Computed values

beta-KrF2; DD-r2SCANH; calculated energy gap 8.30 eV
Co4Fe3Ni [P-4m2], under an applied pressure of 3 GPa; PBEsol; DOS near E_F (about ±0.2 eV) 1.068 states/eV per atom; spin polarization near the Fermi level -51.60 %; largest local spin magnetic moment μ_spin 2.479 μ_B; orbital contribution to the magnetic moment of the most magnetic element 0.052 μ_B
CaZrSeO6 [P312], +1.6% (11-20) biaxial strain; PBEsol; calculated minimum direct band gap 2.081 eV
Y4SSe5 [C2/m]; EV93; directionally averaged hole effective mass (harmonic mean) 0.687 m_0
HfSn2S4Se2 [P-3m1]; HSE06+D3(BJ); calculated minimum direct band gap 2.049 eV
LaCo2 [Fd-3m], ferromagnetic (001) planes stacked antiferromagnetically; r2SCAN; calculated energy gap 0.00 eV
Sn5STe4 [Imm2], -1.5% (100) biaxial strain; r2SCAN; E_strain 3.454 meV per atom; mean in-plane stress (negative in compression) -1.180 GPa
rhombohedral Lu6MoO12, -1% strain applied along the [0001] axis; r2SCAN; mean transverse strain ε_trans 0.249 %
C20H20S2 [P-1]; HSE06+D3; a 4.625 angstrom; cell parameter along the b axis 7.362 angstrom; unit-cell parameter c 12.29 angstrom; mass density 1.332 g/cm^3; average distance from each atom to its closest neighbor 1.176 angstrom; shortest bond length from C to its first coordination sphere 1.083 angstrom
MgAl2GeO6 [R3]; PBEsol; conduction-band effective mass 0.39 m_0
Sr4SnGeO8 [Cmmm]; MACE-MPA-0 (machine-learned potential); atomic volume 14.3 Å3/atom
MnFe3 [Fm-3m]; LDA; DOS near E_F (about ±0.4 eV) 1.382 states/eV per atom; spin polarization near the Fermi level 39.85 %; largest local spin magnetic moment μ_spin 1.999 μ_B
KAg2TlSe2 [P-3m1]; r2SCAN; atomic volume 26.7 Å3/atom
Hf4Mo [C2/m]; HSE06; E_form 0.06 eV per atom
CsTlRuCl6 [F-43m]; PBEsol+DMFT; largest screened d-shell local moment in the paramagnetic phase 1.742 μ_B; max. instantaneous d moment 2.126 μ_B
Ta2FeSi2 [P4/mbm]; PET-OMat-S (machine-learned potential); atomic volume 14.3 Å3/atom